DFT results

| compound | symmetry | system | functional | electronic density of states near the Fermi level (within about 0.4 eV) [states/eV per atom] |
|---|---|---|---|---|
| hexagonal CaPt3Cu2 | P6/mmm | Ca_Cu^{×}, 36 atoms per supercell | r²SCAN+D3(BJ) | 0.459 |
| monoclinic Ti3NbC2N2 | Pm | Sb_Nb (next to 4 C and 2 N), substituted fraction x = 1/4 | SCAN+rVV10 | 0.355 |